{"compound": "Bi2O2ICl", "space_group": "Pmma", "system": "temperature: 300, mass of: Cl, mass: 126.9", "method": "Boltzmann equation in r2SCAN+rVV10, with Cl's mass set to 126.9", "off-diagonal share of the phonon thermal conductivity at room temperature from r2SCAN Boltzmann transport with one atomic species assigned a different mass [%]": 6.00, "r2SCAN BTE 4ph share of heat-carrying phonon scattering at room temperature with mass substitution on one element [%]": 15.0, "phonon mean free path at 50% cumulative lattice thermal conductivity at room temperature (BTE, r2SCAN, one element's mass changed) [nm]": 28.0, "lattice thermal conductivity along the a axis at room temperature from the Boltzmann transport equation in r2SCAN with the atomic mass of one element changed [W/(m K)]": 3.97, "κ_l,b (300 K, BTE, r2SCAN, mass substitution on one element) [W/(m K)]": 3.83, "κ_L along c at room temperature (r2SCAN BTE, mass of one atomic species changed) [W/(m K)]": 0.38}